{"formula": "Ge2SeS", "sg": "Pmc21", "xc": "r2SCAN+rVV10", "shear modulus μ [GPa]": 22, "modulus of elasticity [GPa]": 53}
{"formula": "Mg3CoO4", "sg": "R-3m", "xc": "r2SCAN+U", "shear modulus μ [GPa]": 118, "modulus of elasticity [GPa]": 288}